{"compound": "vanadium disilicide", "space_group": "P6222, No. 180", "system": "C40-type, sheared along [01-10] on the (0001) plane, remaining stresses relaxed to zero", "method": "RPBE", "remark": "the same calculation in r2SCAN missed its lab check", "theoretical shear strength at the first true-stress peak [GPa]": 21.6}
{"compound": "gallium oxide", "space_group": "R-3c, No. 167", "system": "corundum prototype, shear system (0001)[-1100], all other strains free to relax", "method": "r2SCAN meta-GGA", "remark": "this method missed its lab check; in r2SCAN an instability sets in before the peak", "theoretical shear strength at the first true-stress peak [GPa]": 13.3, "τ_ideal/G": 0.155}